At the r2SCAN meta-GGA level, an O atom (bonded to 1 In, 2 Ga and 1 Zn; 3.66 Å from the defect) at interstitial H (charge +1; as a hydroxyl; nearest metals Ga at 2.4 Å, Zn at 2.5 Å, Zn at 2.8 Å, Zn at 2.9 Å and Zn at 2.9 Å) in In-Ga-Zn oxide (amorphous, 1:3:2 metal atomic ratio) (remark: such values missed their lab check; a learned potential made the glass) shows a NQCC C_Q for ¹⁷O of 2.91 MHz and a quadrupole asymmetry parameter η of 0.57.

At the r²SCAN+rVV10 level, the reaction Si-O + H2O → Si-OH + H-O of one molecule with one Si-O bond in glassy La2Si2O7 (at one 1.59 Å bond picked for a low transition state, with the attacked Si bonded to 4 O, and the leaving O to 1 Si and 2 La at angles of 105° and 141° to the bond, in the product) (remark: a learned potential made the glass; other bonds change too; the attacked bond doesn't fully break) shows an attacked-Si Bader charge of 3.23 e, a Bader charge q(O) of the leaving atom of -1.45 e, a net Bader charge on the reacting molecule's O of -1.46 e and a Bader charge q(H) of the transferred atom of 0.64 e.